Computed values

## CuMg3S2Te2 in C2, No. 5
HSE06 hybrid DFT results
remark: doubtful: it includes the strain energy of another functional's geometry
formation energy referenced to the I-42d phases of Cu2STe and Mg2STe: 68.69 meV per atom

## MgCu3S2Te2 in C2
r2SCAN meta-GGA results
remark: doubtful: it includes the strain energy of another functional's geometry
formation energy referenced to the I-42d phases of Cu2STe and Mg2STe: 54.34 meV per atom